First-principles data

At the r2SCAN level, Cd5BeS3Te3 (space group Cm) shows an E<sub>form</sub> of -0.7 eV/atom. According to LDA, RbHg<sub>4</sub>Bi<sub>3</sub> (space group P4/mmm) has an E<sub>form</sub> of -0.1 eV/atom. According to PBEsol, MgTiCu<sub>4</sub> (space group F-43m) has an E<sub>form</sub> of -0.1 eV/atom. At the r2SCAN level, Sc<sub>3</sub>Cu<sub>2</sub>Ag<sub>3</sub> (space group P-62m) shows an E<sub>form</sub> of -0.2 eV/atom.